Simulation summary

| Compound | Symmetry | System | expt. | Functional | E_f [eV atom⁻¹] |
|---|---|---|---|---|---|
| calcium zirconium tin nitride (Ca2ZrSnN4) | P2/c, #13 | - | - | r²SCAN+D3 | -1.22 |
| Cl2O11Ta5 | Amm2, #38 | - | - | r²SCAN+D4 | -2.86 |
| barium vanadium fluoride (Ba2VF6) | P21/c, #14 | - | - | r²SCAN+U | -3.77 |
| Cu12O18Si5Sn | P1, #1 | treated as non-magnetic | - | B3LYP | -1.59 |
| BCo35O36 | Pm, #6 | - | - | r²SCAN+U | -1.25 |
| HKMoO4 | P21/c, #14 | - | - | r2SCAN meta-GGA | -1.94 |
| As4Os3S2 | P21/c, #14 | - | - | r2SCAN meta-GGA | -0.25 |
| zirconium nitride (Zr4N5) | P21/m, #11 | - | - | r2SCAN meta-GGA | -1.81 |
| As17Si4Sm18 | R-3m, #166 | - | - | r2SCAN meta-GGA | -1.60 |
| GaAlS2 | C2/c | - | - | r²SCAN+rVV10 | -0.81 |
| BiI2Li4SbSr2 | R3m, #160 | - | - | HSE06+D3 | -1.19 |
| R-Nb2O5 | C2/m | - | Nb2O5 (phase not stated): formation enthalpy -462.96 kcal/mol, or -2.868 eV/atom (298 K) | r²SCAN+rVV10 | -2.90 |